Zr₂Hf₂C₃N (R3̄m) by WC => mean density of states in a window of roughly ±0.2 eV centred on E_F 0.170 states/eV per atom